## CaAu5 on 6H-SiC(0001)
r²SCAN with HSE06 band edges results
remark: this method failed its lab check
electron barrier: 1.68 eV
hole barrier: 1.23 eV

## TiSi<sub>2</sub>(010) [Fddd] with a cubic YPt<sub>3</sub>(111) overlayer
r²SCAN+rVV10 results
work of separation: 3.67 J/m²
shortest distance across: 2.34 Å
contact potential: -0.15 eV

## orthorhombic YGe(001) with a cubic TiC(100) overlayer
r²SCAN+rVV10 results
work of separation: 1.87 J/m²
shortest distance across: 1.94 Å
contact potential: 1.37 eV

## cubic TiC(100)/cubic SiC<sub>2</sub>N<sub>4</sub>(100)
r²SCAN+rVV10 with HSE06 band edges results
remark: this method failed a lab check: a barrier's change between two metals on one substrate
electron barrier: 3.62 eV
hole barrier: 1.95 eV

## Au(111) on LaPO4(010) (monazite structure)
r²SCAN+rVV10 with HSE06 band edges results
electron barrier: 4.38 eV

## c-BN(001)/ZrW<sub>2</sub> interface
r²SCAN results
interface energy: 3.28 J/m²

## P-4m2 InGaAs2(112) [zincblende (110)] on P-4m2 InGaP2(100) [zincblende (110)], fit 3
r²SCAN+rVV10 with HSE06 band edges results
remark: not checked against measurements
valence offset (film less substrate): 0.52 eV
conduction offset (film less substrate): -0.70 eV

## F-43m AlAs(110) on Fd-3m Ge(110), fit 2
r²SCAN+rVV10 results
work of separation: 1.58 J/m²
shortest distance across: 2.48 Å
interface dipole: -0.02 eV

## tetragonal NbP(001)/cubic Si(111)
r²SCAN+rVV10 with HSE06 band edges results
remark: this method failed a lab check: a barrier's change between two metals on one substrate
electron barrier: 0.24 eV
hole barrier: 0.87 eV

## P213 OsSi(100) on Fddd RuAl2(111)
r²SCAN+rVV10 with HSE06 band edges results
valence offset (film less substrate): -0.49 eV
conduction offset (film less substrate): -0.29 eV

## β-Ga<sub>2</sub>O<sub>3</sub>(100)/Mo<sub>2</sub>S<sub>3</sub> interface
r²SCAN results
interface energy: 0.50 J/m²

## amorphous Ge<sub>0.9</sub>Si<sub>0.1</sub>O<sub>1.71</sub>N<sub>0.19</sub> on GaN
dielectric-dependent PBE0 results
remark: a learned potential made the glass
calculated insulator gap: 6.132 eV

## NbB on GaN(10-10)
r²SCAN with HSE06 band edges results
remark: this method failed its lab check
electron barrier: 0.85 eV
hole barrier: 2.30 eV

## orthorhombic BaSiO<sub>3</sub>(001) with an orthorhombic PdSi(011) overlayer
r²SCAN+rVV10 results
shortest distance across: 1.74 Å
interface dipole: 3.35 eV

## AlGaAs<sub>2</sub>(001)/YPd<sub>3</sub> interface
r²SCAN with HSE06 band edges results
remark: this method failed its lab check
electron barrier: 0.86 eV
hole barrier: 0.88 eV

## orthorhombic Mg<sub>2</sub>SiO<sub>4</sub>(010) with a cubic KCl(100) overlayer
r²SCAN+rVV10 results
work of separation: 0.87 J/m²
shortest distance across: 2.31 Å
interface dipole: -0.18 eV